With SevenNet-0+D3(BJ) (machine-learned potential), we obtain for O substituting for N (next to 3 Al and 3 Sc) in Sc2AlN3 (P-3m1) (1 in 12) a substitutional energy of -3.0 eV.
With LDA, we obtain for indium gallium zinc oxide (R3m) a lattice constant a of 3.286 Å, a cell length c of 25.54 Å, a D_calc of 6.549 g/cm³, a nearest-neighbor distance averaged over all atoms of 1.965 Å and a shortest interatomic distance d_min of 1.897 Å. As measured, InGaZnO4 (amorphous) has a density of 5.9 g/cm³ (film, X-ray reflectivity).
Calculations on Pt2GeSi (Pmn21) with r2SCAN yield a density of states within about 0.4 eV of the Fermi energy of 0.231 states/eV per atom.
Calculations on gold at the iridium position in Co2IrTa (P4/mmm) (1 in every 8 substituted) with PET-MAD-S 1.6 (machine-learned potential) yield a substitutional energy of 1.2 eV.
Calculations on AsBiGa2 (R3m) with PET-OMat-S (machine-learned potential) yield a cell volume per atom of 29 Å³ per atom.
With PET-OMat-S (machine-learned potential), we obtain for Li9Si4 (P63/mmc) a bulk modulus of 39 GPa.
Calculations on ordered Mg0.5Hg0.5Te(11-20) surface (R3m) (6.9-Å-thick slab) with r2SCAN yield a calculated Eg (direct) of 1.595 eV.
With PET-OMat-S (machine-learned potential), we obtain for CoCuFe2(110) surface (Pmmm) (4.2-Å-thick slab) a γ_surf of 1.9 J m⁻².
Calculations on a sheet of WMo3O12 (Amm2) (2 layers) with PBE (remark: doubtful: the gap is so narrow that the bands may be crossed or inverted) yield a calculated VBM–CBM gap of 0.0 eV.
Calculations on BCLa(100) surface (I4mm) (6.0-Å-thick slab) with r2SCAN+SOC (remark: doubtful: it includes the strain energy of another functional's geometry) yield a γ_surf of 1.3 J m⁻².
Calculations on BaPd2NSb (P4mm) with PBEsol yield a cell volume per atom of 21 Å³ per atom.
Calculations on a nanosheet of matlockite-type BrFPb (number of layers: 1) with rev-vdW-DF2 yield a VBM depth below vacuum of 7.3 eV.
With PW91, we obtain for a neutral manganese vacancy (site 2 of 2) in alpha-manganomanganic oxide (cell size N_atoms = 28) (remark: doubtful: the moment doesn't fit the electron count, so bands are partly filled on this k-mesh) a M_tot per cell of 4.263 Bohr magnetons and a maximum atom-resolved spin moment of 4.241 Bohr magnetons.
With PET-OMat-S+D3(BJ) (machine-learned potential), we obtain for C2GaNb(10-10) surface (P63mc) (14.9-Å-thick slab) a γ_surf of 1.8 J m⁻².
Calculations on the (100) surface of PdNiSi2 (Pmn21) (3.4 Å film) with PBE yield a γ_surf of 1.4 J m⁻².
Calculations on SrLa2P2Cl2 (Cc) with PBEsol yield a calculated largest gap near EF of 1.047 eV and a calculated highest occupied to lowest unoccupied eigenvalue gap of 1.047 eV.